Calculated properties

[r2SCAN meta-GGA] Sn3NO4F3 in R3, #146 (remark: doubtful): directional harmonic mean hole mass ⟨1/m_h*⟩⁻¹ = 3.434 m₀
[DFT (PBEsol)] Ta2Sr3O8 in R-3m, #166 (remark: doubtful): directional harmonic mean hole mass ⟨1/m_h*⟩⁻¹ = 2.148 m₀
[r²SCAN+rVV10] NbTaRb2O6 in Imm2, #44, in the K2TaNbO6 lattice (remark: doubtful): directional harmonic mean hole mass ⟨1/m_h*⟩⁻¹ = 1.445 m₀
[HSE06 hybrid DFT] TiMn2ZnO6 in R3, #146, biaxially strained by +1.5% in the (0001) plane: directional harmonic mean hole mass ⟨1/m_h*⟩⁻¹ = 2.908 m₀, largest single-site spin moment (m_max) = 4.343 μ_B, energy relative to the unstrained structure = 5.614 meV atom⁻¹, mean biaxial stress (tension positive) = 5.803 GPa
[DFT-LDA] Al2MgSe4 in Ima2, #46, C2 atomic arrangement: directional harmonic mean hole mass ⟨1/m_h*⟩⁻¹ = 1.013 m₀
[r²SCAN+rVV10] niobium(V) oxide in Pmma, #51: directional harmonic mean hole mass ⟨1/m_h*⟩⁻¹ = 1.787 m₀
[r²SCAN+D3(BJ)] B5PAs3Sb in R3m, +1% biaxial strain in the (0001) plane: directional harmonic mean hole mass ⟨1/m_h*⟩⁻¹ = 0.271 m₀
[mTASK] Al4GaN5 in I4/m, #87: directional harmonic mean hole mass ⟨1/m_h*⟩⁻¹ = 0.553 m₀
[DFT (PBEsol)] ZnCd4S5 in R3m, #160, biaxially strained by +2.4% in the (0001) plane: directional harmonic mean hole mass ⟨1/m_h*⟩⁻¹ = 0.383 m₀, energy relative to the unstrained structure = 7.889 meV atom⁻¹, mean biaxial stress (tension positive) = 2.379 GPa
[DFT-LDA] Ca4Mg2As2BiSb in Cm, #8, -0.5% [001] uniaxial strain: directional harmonic mean hole mass ⟨1/m_h*⟩⁻¹ = 0.365 m₀
[SCAN+rVV10] TiCu2Se2Te in Imm2, #44, biaxially strained by -3% in the (001) plane: directional harmonic mean hole mass ⟨1/m_h*⟩⁻¹ = 0.544 m₀
[r²SCAN+D3(BJ)] NaAs4N3O6 in P6/mmm, #191: directional harmonic mean hole mass ⟨1/m_h*⟩⁻¹ = 1.792 m₀, median optical transition energy = 7.565 eV
[r2SCAN meta-GGA] M'-LuTaO4 in P2/c, +2% biaxial strain in the (100) plane: directional harmonic mean hole mass ⟨1/m_h*⟩⁻¹ = 1.454 m₀, energy relative to the unstrained structure = 6.590 meV atom⁻¹, mean biaxial stress (tension positive) = 4.108 GPa
[rev-vdW-DF2] YbOCl in R-3m, -3% uniaxial strain along [11-20] (remark: 4f levels left out): directional harmonic mean hole mass ⟨1/m_h*⟩⁻¹ = 1.733 m₀, energy relative to the unstrained structure = 6.690 meV atom⁻¹, uniaxial stress (+ tensile, − compressive) = -3.857 GPa
[DFT (PBEsol)] MoBa3O6 in C2/m, #12, +6.75% shear, axes [100] and [010]: directional harmonic mean hole mass ⟨1/m_h*⟩⁻¹ = 1.836 m₀, energy relative to the unstrained structure = 2.305 meV atom⁻¹, shear stress τ = 0.840 GPa
[DFT-LDA] AsN2F5 in Immm, #71 (remark: doubtful): directional harmonic mean hole mass ⟨1/m_h*⟩⁻¹ = 5.440 m₀